Computed values

* CaSrRu2O6 [Imm2]: SevenNet-0 (machine-learned potential) volume 12.2 Å³ per atom
* orthorhombic In3AlN3As [Pmmm, orthorhombic]: DFT-LDA volume 14.3 Å³ per atom